Simulation summary

CaLaCu4Ge4 (C2/m), (010) surface, 6.3 Å film by PET-OMAD-S (machine-learned potential) => surface energy σ 1.19 J m-2
L12 Ni3Fe(111) slab, 8.2 Å film by PBEsol (remark: doubtful: it includes the strain energy of another functional's geometry) => surface energy σ 2.39 J m-2